Simulation summary

| formula | system | theory | remark | result |
|---|---|---|---|---|
| adsorbate-free Ru(0001) against non-crystalline Si3N4 with 4.3 NH2 and 4.3 NH per square nanometre | initial uptake of bis(ethylcyclopentadienyl)ruthenium after the inhibitor bis(dimethylamino)dimethylsilane (100 Pa; a full layer wherever it stays), precursor at 10 Pa | transition-state theory on rev-vdW-DF2//r2SCAN+rVV10 (no better than guessing on published processes) | this method missed its lab check on sticking probabilities; first steps on ideal surfaces, not a film's selectivity; one patch of a glass that a learned potential made; the slab has a lower form; this approach missed its lab check on selectivity; uptake on Ru(0001) is rough; uptake on Si3N4 is rough | log10 of the uptake rate on Ru(0001) over that on Si3N4 (150 °C) 17.5; log10 of the uptake rate on Ru(0001) over that on Si3N4 (250 °C) 14.2; log10 of the uptake rate on Ru(0001) over that on Si3N4 (350 °C) 11.9 |
| heavily strontium-doped ZnO (P63mc, 6.25% of the zinc replaced, 2.6×10²¹ dopant atoms/cm³) | periodic array of neutral dopants, at the undoped r2SCAN lattice, no spin-orbit coupling | HSE06 on r2SCAN geometries | not checked against measurements | band velocity relative to the undoped band's (corrected for the array's band folding, conduction band, at the level that one electron per dopant would reach) 1.02; spectral weight kept by the unfolded band (conduction band, at the level that one electron per dopant would reach) 88 %; share of the band on Sr (conduction band, at the level that one electron per dopant would reach) 1.3 %; share of the band on the replaced atom before doping (conduction band, at the level that one electron per dopant would reach) 2.7 % |